DFT results

| Crystal | Space group | Case | Functional | Result |
|---|---|---|---|---|
| YSc4Pd5 | P4/mmm | Au substituting for Pd (site 2 of 3), 1 in 20 | DFT (PBEsol) | substitution energy E_sub 0.06 eV |
| Ba2TiRuO6 | P4/mmm, tetragonal | - | DFT (PBEsol) | density of electronic states g(E) within roughly 0.4 eV on either side of the Fermi level 0.358 states/eV per atom; highest spin magnetic moment among all atomic sites 0.000 μB |
| SrGeSe3 | C2/m | - | r2SCAN+D3(BJ) | CBM effective mass 0.26 m₀ |
| La2Au4Ga3Al | C222, orthorhombic | point defect Zn_Au (site 2 of 3), on 1 of 12 sublattice sites | vdW-DF-cx | density of electronic states g(E) within roughly 0.4 eV on either side of the Fermi level 0.497 states/eV per atom |
| (110)-oriented MgTi2Mo surface | P4/mmm, tetragonal | 11.4 Å slab | DFT (r2SCAN) | density of electronic states g(E) within roughly 0.2 eV on either side of the Fermi level 1.191 states/eV per atom |
| NbWMo3 | I4mm | - | DFT (PBEsol) | cell volume per atom 15.8 Å^3/atom |
| inverse Heusler Mn2FeAl | F-43m, cubic | - | DFT (r2SCAN) | total magnetic moment per atom 2.27 Bohr magnetons per atom |
| La2Ni2Ga | C2/c | (010) surface, 11.0 Å film | DFT (r2SCAN) | E_surf 1.12 J/m² |